Simulation summary

compound  symmetry  case  functional  result
Sc3Mn2IrSnGe2  Amm2  -  PBEsol  E_f -0.6 eV/atom
TiPt6Ga  P4/mmm  Fe substituting for Pt (FePt) (next to 2 Ga, 8 Pt and 2 Ti), 1/24 substitution  r2SCAN  lattice parameter along the a axis 3.909 Å; cell parameter along the c axis 7.818 Å; doped-site bond distance d_avg, averaged over the 12 nearest neighbours 2.735 Å; ΔV/V (per-atom volumes) -0.400 %